First-principles data

crystal & symmetry & system & theory & remark & formation energy [eV] \\
\hline
AgAl6 & I4/mmm & neutral Al vacancy (site 3 of 3), 35-atom cell, Ag-rich & optB88-vdW & doubtful: it includes the strain energy of another functional's geometry & 0.29 \\
LuTaO4 & P21/c & neutral Lu vacancy, 48-atom cell, from the pure elements & HSE06 hybrid DFT & - & 14.79 \\
orthorhombic Co6GaAl5 & Cmmm, no. 65 & neutral vacant Co site (VCo) (next to 6 Al and 2 Ga), 36-atom cell, from the pure elements & r2SCAN meta-GGA & - & 0.92 \\
cubic Ti4Co7Ge6 & Im-3m, no. 229 & neutral vacant Ge site (VGe), 34-atom cell, from the pure elements & HSE06 hybrid DFT & doubtful: it includes the strain energy of another functional's geometry & 2.69 \\
monoclinic Ba3Al2Sn3 & P2_1/m, no. 11 & neutral vacant Sn site (VSn) (3-fold site), 32-atom cell, from the pure elements & r2SCAN meta-GGA & - & 1.68 \\
GeO2 & I-42d & neutral He interstitial, 24-atom cell, Ge-rich & DFT (PBEsol) & - & 0.26 \\
orthorhombic PtCuPS2 & Cmc2_1, no. 36 & neutral Ar at an interstitial site (Ar(i)), 30-atom cell, from the pure elements & r2SCAN meta-GGA & - & 5.03 \\
cubic Nb3Zn & Pm-3n, no. 223 & neutral vacant Nb site (VNb), 32-atom cell, Zn-rich & HSE06 hybrid DFT & doubtful: it includes the strain energy of another functional's geometry & 2.02 \\
tetragonal MgCd6ZnSe8 & P-42m, no. 111 & neutral vacant Cd site (VCd) (site 1 of 3), 32-atom cell, from the pure elements & DFT (PBEsol) & - & 3.45 \\
Ta2W2MoS10 & - & neutral vacant S site (VS) (next to 1 Ta and 2 W) in a sheet, 30-atom cell, from the pure elements & PET-OMat-S (machine-learned potential) & - & 3.21 \\
tetragonal Nb2MoCu & P4/mmm, no. 123 & neutral Cu antisite on the Nb site (CuNb), 32-atom cell, from the pure elements & HSE06 hybrid DFT & doubtful: it includes the strain energy of another functional's geometry & 1.11 \\
monoclinic Cu2Ga2SeTe3 & C2, no. 5 & neutral Ga antisite on the Cu site (GaCu), 32-atom cell, from the pure elements & r2SCAN meta-GGA & doubtful & 1.70 \\
TaW3S8 & Imm2 & neutral W vacancy (site 2 of 2), 24-atom cell, from the pure elements & HSE06+D3(BJ) & doubtful: it includes the strain energy of another functional's geometry & 6.05 \\
tetragonal TaCu3Zn2 & P4/mmm, no. 123 & neutral H at an interstitial site (H(i)), 24-atom cell, from the pure elements & DFT (PBEsol) & doubtful & -0.22 \\
monoclinic Ba2Pt3 & C2/c, no. 15 & neutral vacant Pt site (VPt) (site 2 of 2), 30-atom cell, Ba-rich & BEEF-vdW & doubtful: it includes the strain energy of another functional's geometry & 0.28 \\
trigonal Fr3TeSe & P3, no. 143 & neutral vacant Fr site (VFr) (site 2 of 2), 30-atom cell, from the pure elements & DFT (PBEsol) & - & 2.26 \\
tetragonal Nb2Ge & I4/mcm, no. 140 & neutral vacant Ge site (VGe), 24-atom cell, Nb-rich & PET-OMat-S (machine-learned potential) & - & 1.37 \\
Pd2AgSe4 & Fd-3m & neutral Ag-on-Pd antisite, 56-atom cell, from the pure elements & optB88-vdW & doubtful: it includes the strain energy of another functional's geometry & 1.07 \\
trigonal Sc3NiGa3Si2 & P31m, no. 157 & neutral vacant Si site (VSi), 27-atom cell, from the pure elements & DFT-LDA & doubtful: it includes the strain energy of another functional's geometry & 1.57 \\
Ba3AlN3 & P63/m & neutral Al interstitial, 42-atom cell, from the pure elements & MS0 & doubtful: it includes the strain energy of another functional's geometry & -0.16 \\
tetragonal Ba2ZrSnO6 & P4/mmm, no. 123 & neutral native Sn interstitial (Sn(i)), 30-atom cell, from the pure elements & MACE-MPA-0 (machine-learned potential) & - & 8.03 \\
triclinic Zr2TaMoC4 & P1, no. 1 & neutral H at an interstitial site (H(i)), 32-atom cell, from the pure elements & DFT (PBEsol) & - & 0.89 \\
BaAuGe & P63/mmc & neutral Ge vacancy, 24-atom cell, from the pure elements & r2SCAN meta-GGA & doubtful & 0.93 \\
In4Se3S & - & neutral vacant In site (VIn) (site 3 of 8) in a sheet, 32-atom cell, from the pure elements & MACE-MPA-0 (machine-learned potential) & doubtful: the cells may differ in a second way, such as a distortion that only some of them made, so their differences needn't come from the stated change & 2.07 \\